Calculated properties

At the DFT-PBEsol level, the band of the Si-O stretch of OH bonded to Si (mixed with the motion of the slab's own bonds; bend of OH bonded to Si; the lower in wavenumber of 2 such; 2 modes per cell) at the reacting site after the step O-Hf(C5H5)2Cl* + H2O → O-Hf(C5H5)2(OH)* + HCl (earlier: HfCp2Cl2 binds at O-H and loses Cl as HCl) on hydroxylated α-cristobalite SiO2(101) (single silanols, 4.9 OH/nm²) (1.6 nm² surface cell) (remark: not checked against measurements; another conformer than in r2SCAN+rVV10; the product may have lower forms) shows an infrared intensity (per cell, field normal to the surface) of 65 km/mol.